Simulation summary

compound; symmetry; theory; result
YAg2; P6/mmm; r2SCAN meta-GGA; volume 21.9 A^3/atom
SrCrOF4; Fdd2; PBE+U; maximum local spin moment 2.210 Bohr magnetons